a single Rh adatom on Cu(110) by RPBE (remark: the same calculation in r2SCAN+rVV10 missed its lab check on barriers) → adatom migration barrier for hopping in the most favourable direction 0.380 eV, surface migration energy by the hopping mechanism, second easiest direction 1.812 eV, E_exch, barrier for swapping with a top-layer atom 0.322 eV
single Co adatom on one layer of pseudomorphic W on Ta(110) by r2SCAN+rVV10 (remark: not checked against measurements; the added element's arrangement is assumed) → adatom migration barrier for hopping in the most favourable direction 0.566 eV
single Mo adatom on Mo(110) with 25% of the surface-layer atoms replaced by In by PBEsol (remark: not checked against measurements; the added element's arrangement is assumed) → adatom migration barrier for hopping in the most favourable direction 1.841 eV, E_exch, barrier for swapping with a top-layer atom 2.174 eV
single W adatom on W(110) with 25% of the surface-layer atoms replaced by Si by RPBE (remark: not checked against measurements; the added element's arrangement is assumed) → adatom migration barrier for hopping in the most favourable direction 1.309 eV, E_exch, barrier for swapping with a top-layer atom 0.502 eV
a single Ru adatom on Ru(0001) under 1.5% of biaxial compression by PBEsol (remark: not checked against measurements; functionals disagree on its spin) → adatom migration barrier for hopping in the most favourable direction 0.519 eV
single Mg adatom on Si(111), with one CH3 on each top Si atom by r2SCAN+rVV10 (remark: this method missed its lab check on barriers) → adatom migration barrier for hopping in the most favourable direction 0.003 eV
single adsorbed aluminum atom on bare (0001)-oriented theta-TaN terminated by its tantalum plane by RPBE (remark: the same calculation in r2SCAN+rVV10 missed its lab check on barriers) → adatom migration barrier for hopping in the most favourable direction 0.173 eV
Cu/Co(0001) (single adatom) by r2SCAN+rVV10 (remark: this method missed its lab check on barriers) → adatom migration barrier for hopping in the most favourable direction 0.064 eV
a single F adatom on Ir(111) by RPBE (remark: the same calculation in r2SCAN+rVV10 missed its lab check on barriers) → adatom migration barrier for hopping in the most favourable direction 0.344 eV